Calculated properties

crystal  space group  system  theory  result
AlCo₃Sc₂  R3̄m  -  DFT-PBEsol  electronic density of states near the Fermi level (within about 0.4 eV) 1.262 states/eV per atom
1T-NbSe2  P-3m1  V substituting for Nb, 1 in 9  HSE06+D3(BJ)  electronic density of states near the Fermi level (within about 0.4 eV) 0.334 states/eV per atom; electron spin polarization in an energy window around EF -3.76 %; maximum site-projected spin moment 2.087 μ_B
Ga₄Pt₅Ba₂  Fmmm  neutral V_Pt (site 2 of 3), 33-site supercell  DFT-PBEsol  electronic density of states near the Fermi level (within about 0.4 eV) 0.409 states/eV per atom
Ga₅PtCa  P4/mmm  Zn_Ga (12-fold site), on 1 of 20 sublattice sites  r2SCAN+SOC  electronic density of states near the Fermi level (within about 0.4 eV) 0.284 states/eV per atom
Ga₆Co₅  Immm  -  SOGGA  electronic density of states near the Fermi level (within about 0.4 eV) 0.544 states/eV per atom
ReW₃S₄Se₄  Pmm2  Te_Se (site 2 of 2), on 1 of 8 sublattice sites  DFT (r2SCAN)  electronic density of states near the Fermi level (within about 0.4 eV) 0.182 states/eV per atom; electron spin polarization in an energy window around EF 10.85 %; net spin magnetization integrated over the cell 0.938 μ_B; maximum site-projected spin moment 0.351 μ_B
Hf5S8  R-3m  Se substituting for S (3-fold site), 1 in 16  DFT (r2SCAN)  electronic density of states near the Fermi level (within about 0.4 eV) 0.308 states/eV per atom
Al₅Rh₄Ir  P4/mmm  neutral V_Rh (site 1 of 2), 40-site supercell  DFT (r2SCAN)  electronic density of states near the Fermi level (within about 0.4 eV) 0.258 states/eV per atom